DFT results

Crystal & Symmetry & Case & Functional & Remark & Surface formation energy [J/m^2] \\
\hline
tetragonal Au1 Ru1 Ti2 & P4/mmm, #123 & (1 1 0) surface, 6.4 Å thick & r²SCAN+SOC & - & 1.80 \\
LaSnO & P4/nmm & (100) surface, 4.0 Å film & DFT (LDA) & doubtful: it includes the strain energy of another functional's geometry & 0.81 \\
YCr6Ge6 & P6/mmm & (10-11) surface, 3.9 Å film & DFT-PBEsol & - & 1.70 \\
YPdGe2 & Cmcm & (001) surface, 8.5 Å film & DFT-r2SCAN & - & 0.92 \\
orthorhombic Sb4 Se1 Te5 & Imm2, #44 & (1 0 0) surface, 6.5 Å thick & WC & doubtful: it includes the strain energy of another functional's geometry & 0.34 \\
tetragonal Pd4 Te1 & P-42₁c, #114 & (1 0 1) surface, 7.9 Å thick & vdW-DF3-opt1 & doubtful: it includes the strain energy of another functional's geometry & 1.24 \\
Sc3Ru2Cu & P4/mmm & (110) surface, 9.1 Å film & DFT-HSE06 & doubtful: it includes the strain energy of another functional's geometry & 1.95 \\
monoclinic Br1 I1 Li2 & Cm, #8 & (0 1 0) surface, 8.6 Å thick & DFT (LDA) & doubtful: it includes the strain energy of another functional's geometry & 0.25 \\
tetragonal Ca2 Cu1 Fe1 O3 S1 & P4/nmm, #129 & (1 0 0) surface, 9.4 Å thick & DFT-r2SCAN & - & 0.94 \\
trigonal Cu4 Ga1 Pt1 & P-3m1, #164 & (11-20) surface, 6.2 Å thick & SG4 & doubtful: it includes the strain energy of another functional's geometry & 1.57 \\
orthorhombic Al8 Co3 Cu2 & Cmmm, #65 & (1 1 0) surface, 6.5 Å thick & r²SCAN+rVV10 & - & 1.73 \\
rhombohedral Al2 Ga3 P4 Sb1 & R3m, #160 & (11-20) surface, 3.9 Å thick & DFT-HSE06 & - & 0.57 \\
tetragonal Ga1 Nb1 O4 & I4₁md, #109 & (1 1 0) surface, 9.3 Å thick & vdW-DF3-opt2 & doubtful: it includes the strain energy of another functional's geometry & 1.03 \\
monoclinic Ni1 Pd1 & C2/m, #12 & (0 0 1) surface, 17.3 Å thick & MEAM (force field) & - & 1.78 \\
cubic Ga1 Ir1 Rh1 Zn1 & F-43m, #216 & (1 1 0) surface, 8.5 Å thick & rev-vdW-DF2 & doubtful: it includes the strain energy of another functional's geometry & 1.96 \\
GaTaO4 & Pbcn & (010) surface, 11.6 Å film & DFT-PBEsol & - & 1.15 \\